Computed values

[DFT-r2SCAN] Sb replacing Si at the (114)[1-10] STGB in C11b MoSi2, solute on the Si site 3.0 Å away from the interface plane, boundary area of 0.81 nm² per solute atom (remark: not checked against measurements): impurity segregation energy with respect to a substitutional lattice site in bulk MoSi2 (negative if bound) = -0.18 eV
[DFT-r2SCAN] Si atom replacing Mo at the coincident-lattice interface between tetragonal MoSi2(110) and the (001) face of TiN, one antisite atom per 1.06 nm², 6:12 coincidence of surface cells, 1.7° rotation, TiN strained by 2.7% and -3.8% (remark: not checked against measurements; an idealized interface, with no sites tried inside the TiN): solute segregation energy to the energetically preferred site from a substitutional site in bulk MoSi2 (negative if bound) = -3.36 eV
[DFT-r2SCAN] As substituting for Si at the metastable coincidence interface between tetragonal MoSi2(110) and O-terminated α-quartz SiO2(0001), most open Si site, solute density 1/1.59 nm⁻², coincidence cell 9:7, twist 19°, ε(SiO2) = 4.4%, 4% (remark: not checked against measurements; an idealized interface, with no sites tried inside the SiO2; the partner has distorted; the clean interface may be only metastable; may not be fully relaxed; the host has moments that may be an artifact): impurity segregation energy with respect to a substitutional lattice site in bulk MoSi2 (negative if bound) = -0.98 eV